a single Rh adatom at a close-packed step of Al(100) by r2SCAN+rVV10 (remark: this method missed its lab check on barriers; the adatom is metastable, as it's lower once it enters or rearranges the surface) → Ed for hopping along the lower side of the step edge 0.718 eV, interlayer hopping barrier Ea, upper step edge → lower terrace 0.231 eV, step-down diffusion barrier via atomic exchange, relative to the upper-edge site 0.003 eV